Simulation summary

Formula  System  Theory  Remark  Result
4H-silicon carbide  pair made of silicon-site beryllium and an oxygen interstitial defect, 4H polytype, charge -2, on the Si site with 4 C at 1.89 to 1.90 Å  DFT-r2SCAN  such values missed their lab check  initial-state C 1s binding-energy shift from the perfect crystal (one atom 1.9 Å from the defect's centre) -2.15 eV; initial-state C 1s binding-energy shift from the perfect crystal (one atom 2.0 Å from the defect's centre) -0.47 eV; initial-state C 1s binding-energy shift from the perfect crystal (mean over 2 atoms 2.2 Å from the defect's centre) -1.73 eV; initial-state Si 2p binding-energy shift from the perfect crystal (one atom 2.6 Å from the defect's centre) -0.63 eV; initial-state Si 2p binding-energy shift from the perfect crystal (mean over 2 atoms 2.8 Å from the defect's centre) -0.99 eV; initial-state Si 2p binding-energy shift from the perfect crystal (mean over 2 atoms 3.0 Å from the defect's centre) -0.99 eV
Ga-doped antipolar orthorhombic Pbca Hf0.25Zr0.75O2 with 12.5% Ga on the cation sites and 3.12% charge-compensating O vacancies on the O sites  stress-free, one quasi-random Zr21Hf7Ga4O62 cell  HSE06 on r2SCAN+rVV10 geometries  not checked against measurements; the polar phase is strongly distorted  highest filled level relative to the polar Pca21 phase's (aligned at the anions) -0.03 eV; lowest empty level relative to the polar Pca21 phase's (aligned at the anions) -0.11 eV
cubic ZnS (F-43m) with Br on 3.12% of the S sites (8.0×10²⁰ cm⁻³)  periodic array of neutral dopants, at the undoped r2SCAN lattice, no spin-orbit coupling  HSE06 on r2SCAN geometries  this method missed its lab check; the Fermi level is uncertain; the sampled k-points may miss some valleys  Fermi level above the valence band edge 4.317 eV; rise of the absorption edge 1.061 eV
β-gallium oxide  pair made of gallium-site lithium and an oxygen-site vacancy, charge -1, spin 1/2, on the O site with 3 Ga at a mean 1.91 Å and the Ga site with 6 O at a mean 2.00 Å, about C1 symmetry, nucleus: O with 3 Ga at 1.85 to 1.94 Å, 1.85 Å from the atom with the most spin  DFT-HSE06  this charge is never the stable one  isotropic ¹⁷O hyperfine coupling a -45.9 MHz; axial ¹⁷O hyperfine coupling b (A∥ = a + 2b) -10.0 MHz; quadrupole coupling eQVzz/h of ¹⁷O 6.81 MHz; field-gradient asymmetry η 0.15; net spin on the atom (in its Voronoi cell) 0.059 electrons; net s spin on the atom (in its PAW sphere) 0.005 electrons
polar Pca2₁ phase of HfO2 with 3.12 cat.% Be and compensating vacancies on 1.56% of O sites  (001) film at 0% biaxial strain, one quasi-random Hf31BeO63 cell, uniform polarization reversal with the polar and spacer layers swapping roles  DFT-r2SCAN  not checked against measurements  switching barrier 46.7 meV per formula unit; energy of the reversed state relative to the start, with the dopants left in place -1.2 meV per formula unit; spontaneous polarization (half the charge switched along c) 45.4 μC/cm²
H at an interstitial site in amorphous In-Sc oxide (In:Sc = 5:1 at. ratio)  mean over sites, Fermi level at the conduction band minimum, against ½H2  HSE06 (relaxed in HSE06)  a learned potential made the glass; not checked against measurements  formation energy (charge +1) -0.81 eV; formation energy (charge -1, counting only the hydride at -1) 1.13 eV
alpha-cristobalite SiO2 (101) surface carrying 4.9 × 10¹⁴ single silanols/cm²  band of the torsion of OH bonded to Si (mixed with the bend of OH bonded to Hf; the lower in wavenumber of 2 such; one mode per cell) at the reacting site after the step Hf-O-H* + GaMe3 → Hf-O-GaMe2* + CH4 (earlier: HfCl4 binds at O-H and loses Cl as HCl, then H2O replaces the grafted group's Cl with OH, releasing HCl (three times)), 1.6 nm² cell  DFT-PBEsol  not checked against measurements; the product may have lower forms  infrared intensity (per cell, field normal to the surface) 11 km/mol
clean (111) facet of bixbyite-structured In2O3  surface O atom (bonded to 3 In, and to Si of the adsorbate; 0.2 Å above the adsorbate-free surface's top heavy atom) beside reacted SiH2I2 (split into H2ISi (on O) and I (on In)), coverage 0.56 per nm²  r2SCAN ΔSCF on r2SCAN+rVV10 geometries  its lab check passed, but had no case like this; other products may be lower  core-level O 1s binding energy (from the vacuum level of the adsorbate-free surface, calibrated to one measured line) 536.72 eV; core-level O 1s binding-energy shift (relative to the substrate's own line) 1.78 eV; initial-state part of the O 1s shift (relative to the substrate's own line) 1.06 eV; final-state (screening) part of the O 1s shift (relative to the substrate's own line) 0.72 eV